At the r²SCAN+rVV10 level, HgAs2S4 in C2/m, no. 12 shows a nearest-neighbour As–S distance of 2.26 angstrom and a nearest-neighbour Hg–S distance of 2.36 angstrom. At the HSE06 level, CdMnH2Cl8 in C2/m, no. 12 shows a calculated smallest direct band-gap energy Eg,dir of 1.98 eV. At the r2SCAN level, CaMg4Si2 in P42/mnm shows a Ca-3d N(EF) per eV per Ca atom of 0.44 and a Si-3p N(EF) per eV per Si atom of 0.24. According to r²SCAN shifted to the HSE06 gap, dolomite-type MgSn(BO3)2 has an ordinary refractive index at 589 nm of 1.79 and an index of refraction along c at a wavelength of 589 nm of 1.70. According to r2SCAN, Zr3Ru4Ga in R-3m, no. 166 has an elastic constant C11 of 312 GPa, an elastic constant C12 of 135 GPa, an elastic constant C13 of 150 GPa, an elastic constant C33 of 306 GPa, an elastic constant C44 of 92.1 GPa and an elastic constant C14 of 13.2 GPa. At the r2SCAN level, FePd2 in I4/mmm, no. 139 shows a nearest-neighbour Fe–Pd distance of 2.64 angstrom. At the r2SCAN level, Sr3Al8 in Immm, no. 71 shows an electronic density of states at the Fermi level N(EF) of 0.41 per eV per atom. According to r2SCAN, Zr3RhPdAuZn3 in P-6, no. 174 has an electric field gradient (EFG) Vzz at zirconium nuclei of 2.96 ×10²¹ V/m², a quadrupole asymmetry parameter for zirconium of 0.60, an absolute value of eQV_zz/h at the zirconium nucleus of 12.6 MHz, a Zr NQR frequency ν_NQR (highest line) of 3.56 MHz, an electric field gradient (EFG) Vzz at rhodium nuclei of 15.6 ×10²¹ V/m² and a quadrupole asymmetry parameter for rhodium of 0.00.